[HISS] amorphous InGaZnO₄ (quenching rate = 270 K/ps) with one O atom replaced by N, at an O site originally bonded to Ga at 1.82 Å, In at 2.14 Å, In at 2.32 Å (remark: a learned potential made the glass; not checked against measurements, and a related check on crystals missed; a single hole may be bound too weakly; one site in one model): transition level below conduction band (+1/0) = 0.82 eV, transition level below conduction band (0/-1) = 1.23 eV, transition level above valence band (+1/0) = 2.55 eV, transition level above valence band (0/-1) = 2.14 eV